DFT results

Within r2SCAN, Ge5Si3 (Cm) (+2% (010) biaxial strain) is found to have a min. optical phonon freq. at Γ (imag. as negative) of 77.67 cm-1. Within PET-MAD-S 1.6+D3(BJ) (machine-learned potential), Sc2CF2 (R-3m) is found to have a min. optical phonon freq. at Γ (imag. as negative) of 175.5 cm-1.